Computed values

When CsKCeBr6 (space group P-31c) is calculated with r²SCAN with spin–orbit coupling, the valence spin splitting is 0.00 meV, the valence spin splitting coefficient α is 0.00 eV Å, the conduction spin splitting is 0.00 meV and the conduction spin splitting coefficient α is 0.00 eV Å.
When VFe14Si (space group Cmmm) is calculated with DFT-r2SCAN, the mean Bader basin volume (V) is 9.9 Å³, the mean Bader basin volume (Fe) is 11.7 Å³ and the mean Bader basin volume (Si) is 14.1 Å³.
We ran r²SCAN+U on VTiSrO5 (space group C2/c) and found that its calculated band gap is 0.36 eV.
We ran DFT-r2SCAN on Cu5Mg (space group C2/m) and found that its reflectance (450 nm) is 50 %, its reflectance (550 nm) is 67 %, its reflectance (633 nm) is 84 % and its reflectance (650 nm) is 87 %.